According to r²SCAN, SrNiSi3 (I4mm) has an interband ε2 (3 eV) of 17 and an interband ε2 (5 eV) of 11.
According to r²SCAN, NbPtGa (P63/mmc) has an interband ε2 (0.5 eV) of 39, an interband ε2 (0.75 eV) of 33, an interband ε2 (1 eV) of 35, an interband ε2 (1.25 eV) of 40, an interband ε2 (1.5 eV) of 28 and an interband ε2 (2 eV) of 18.
At the r²SCAN level, AgCoSe₄ (#10) shows an interband ε2 (3 eV) of 15 and an interband ε2 (5 eV) of 3.2.
At the r²SCAN level, La₂Cu₃AuAs₄ (#115) shows an interband ε2 (3 eV) of 14 and an interband ε2 (5 eV) of 7.6.
At the r²SCAN level, LaTaSn (#129) shows an interband ε2 (3 eV) of 14 and an interband ε2 (5 eV) of 8.8.
According to r²SCAN, Nb₃Rh₂In₃ (#189) has an interband ε2 (3 eV) of 18 and an interband ε2 (5 eV) of 13.
According to r²SCAN+rVV10, In9SnTe6 (I4/m) has an interband ε2 (0.5 eV) of 12, an interband ε2 (0.75 eV) of 15, an interband ε2 (1 eV) of 18, an interband ε2 (1.25 eV) of 25, an interband ε2 (1.5 eV) of 35 and an interband ε2 (2 eV) of 41.
According to r²SCAN, MgPd14In (P4/mmm) has an interband ε2 (3 eV) of 9.7 and an interband ε2 (5 eV) of 5.3.
At the r²SCAN level, Mg₂Ir₂Si (#127) shows an interband ε2 (3 eV) of 15 and an interband ε2 (5 eV) of 9.4.
At the r²SCAN level, Ca₃LaMg₄ (#123) shows an interband ε2 (0.5 eV) of 78, an interband ε2 (0.75 eV) of 36, an interband ε2 (1 eV) of 19, an interband ε2 (1.25 eV) of 16, an interband ε2 (1.5 eV) of 17 and an interband ε2 (2 eV) of 11.
At the r²SCAN level, Sc₂Cu₂Ge₃ (#63) shows an interband ε2 (0.5 eV) of 37, an interband ε2 (0.75 eV) of 29, an interband ε2 (1 eV) of 25, an interband ε2 (1.25 eV) of 25, an interband ε2 (1.5 eV) of 26 and an interband ε2 (2 eV) of 22.
At the r²SCAN level, YCu₂Ge (#63) shows an interband ε2 (3 eV) of 14 and an interband ε2 (5 eV) of 7.7.